DFT results

Formula	Space group	Method	Energy of formation [eV per atom]
Ga$_{2}$C	P$\bar{3}$m1, #164	RPA@r2SCAN	0.5